- layered hexagonal (held flat) Al0.75Sc0.25N with Y on 16.7% of the cation sites, clamped to the wurtzite phase's (0001) plane at -2% biaxial strain, one quasi-random Al28Sc12Y8N48 cell: r²SCAN+rVV10 (remark: not checked against measurements) film energy relative to the wurtzite-type film 356.3 meV per formula unit